Crystal	Space group	Case	Method	Remark	Result	lab value
hexagonal rhenium diboride	P6₃/mmc, #194	phosphorus-for-boron substitution (P_B), sublattice concentration 1/16	GGA-PBEsol	-	density of states N(E) averaged over approximately EF ± 0.4 eV 0.171 states/eV per atom	-
Zr₂InC MAX phase	P6₃/mmc, #194	(11-20) face, 6.7-Å-thick slab	r2SCAN+rVV10	-	WF 3.30 eV	-
InBr (indium(I) bromide)	Cmcm, #63	chlorine-for-bromine substitution (Cl_Br), sublattice concentration 1/12	DFT-LDA	doubtful: it includes the strain energy of another functional's geometry	substitution energy -0.12 eV	-
MgSnCTe	R3m, #160	-	PET-OMat-S (machine-learned potential)	-	C44 14.73 GPa	-
CoPt₂Ni₃	-	film, in (100) orientation,, thickness: approx. 13 Å, indexing: ordered cell, substitution: Pd for outermost Pt	GGA-PBE	-	magnetic moment per atom 0.79 μ_B/atom	-
BaSnPCl	R3m, #160	2D slab, 2 ML	LAK	doubtful	ionization energy 3.58 eV	-
ZrCrRu₂	P4/mmm, #123	(110) face, 4.5-Å-thick slab	GGA-PBE	-	WF 4.12 eV	-
Ni₄GeSi	Pmn2₁, #31	(010) face, 15.0-Å-thick slab	BLYP	-	density of states N(E) averaged over approximately EF ± 0.2 eV 0.571 states/eV per atom	-
Cd2HgS2Te	P3m1	(11-20) surface, 8.6 Å film	PET-OMAD-S (machine-learned potential)	-	surface energy per unit area 0.23 J/m²	-
HfZrTi₂O₈	C222, #21	-	DFT-LDA	-	calculated bandgap 2.23 eV	-
CaZnCd2O4	P-42m	-	r2SCAN meta-GGA	-	volume per atom 15.4 Å^3/atom	-
CaCu₅	P6/mmm, #191	-	GGA-PBE	-	density of states N(E) averaged over approximately EF ± 0.4 eV 0.407 states/eV per atom	-
rutile zinc fluoride	-	-	HSE06@PBE	-	calculated largest spacing between adjacent energy levels near the Fermi level 6.070 eV; calculated HOMO-LUMO energy gap ΔEHL 6.070 eV	band gap 7.0 eV
HfSSe	P3m1, #156	2D slab, 1L	RPBE	-	ionization energy 5.66 eV	-
In2O3	-	(0001) film, about 10 Å thick, with Y for the outermost In	HSE06@PBE	-	calculated smallest direct gap 3.517 eV	-
CsI (cesium iodide)	Fm-3m, #225	(001) face, 7.6-Å-thick slab	HSE06@PBE	-	calculated smallest direct gap 4.885 eV	CsI (B2 (CsCl type), Pm-3m): band gap 6.4 eV (at zero pressure)